Calculated properties

double perovskite Ca<sub>3</sub>WO<sub>6</sub>, compare: structure by RPBE against the same structure -> RPBE energy relative to the lower-energy structure reported for its trial 35 meV/atom
ScOs<sub>2</sub> (Fd-3m), compare: structure by RPBE against the same structure -> RPBE energy relative to the lower-energy structure reported for its trial 69 meV/atom
LiFe<sub>5</sub>O<sub>8</sub> (F-43m), compare: structure by RPBE against the same structure -> RPBE energy relative to the lower-energy structure reported for its trial 95 meV/atom
pyrochlore Y<sub>2</sub>Ti<sub>2</sub>O<sub>7</sub>, compare: structure by RPBE against the same structure -> RPBE energy relative to the lower-energy structure reported for its trial 18 meV/atom
GdO(OH) (Pmn2<sub>1</sub>), compare: structure by RPBE against the same structure -> RPBE energy relative to the lower-energy structure reported for its trial 36 meV/atom
rock-salt SnS (Fm-3m), compare: structure by RPBE against the same structure -> RPBE energy relative to the lower-energy structure reported for its trial 59 meV/atom